Computed values

HSE06 predicts that interstitial Cl (Cl_i) in cadmium telluride has a shortest Cl–Cd bond length, q = +1 of 2.57 angstrom.